Formula & Space group & Case & Method & Remark & Result \\
\hline
BaAg2C2O6 & P-3 & on the lattice of PbAg2C2O6 & r²SCAN & doubtful & hole mass (harmonic mean over directions) 2.719 m_e \\
orthorhombic RbNaAuBr$_4$ & Pmmm, no. 47 & - & MS-PBEl & - & density of states within about 0.2 eV of the Fermi level 0.307 states/eV per atom \\
monoclinic GeSi$_8$C & Cm, no. 8 & - & GAM & - & volume 18.0 Å³ per atom \\
Cd2Pb2SSe2Te & Amm2 & - & vdW-DF-C09 & - & volume 31.8 Å³ per atom \\
rhombohedral Ga$_4$N$_3$P & R3m, no. 160 & - & HSE06 & doubtful: it includes the strain energy of another functional's geometry & formation energy -0.35 eV per atom \\
orthorhombic Zr$_2$Mo$_2$CN$_3$ & Imm2, no. 44 & +0.5% uniaxial strain parallel to [010] & r²SCAN & - & volume 11.5 Å³ per atom \\
trigonal Ta$_2$VSnSe$_8$ & P3m1, no. 156 & - & HSE06 & - & largest spin moment on one atom 1.456 μB \\
orthorhombic Zn$_7$Cu & Fmmm, no. 69 & - & PBEsol & - & lowest optical phonon at the zone centre (negative if imaginary) 85.89 cm⁻¹ \\
LiOsAs2O6 & R3 & - & PBEsol & - & formation energy -1.18 eV per atom \\
Li2ZnBr2I2 & P1 & - & HSE06 & - & longest distance from Br to its first shell of neighbours 2.545 Å \\
tetragonal LaNiNb$_2$O$_7$I & P4/mmm, no. 123 & - & MACE-MPA-0 (machine-learned potential) & - & lowest optical phonon at the zone centre (negative if imaginary) -57.74 cm⁻¹ \\
rhombohedral KIrS$_2$ & R-3m, no. 166 & - & SCAN & - & volume 19.7 Å³ per atom \\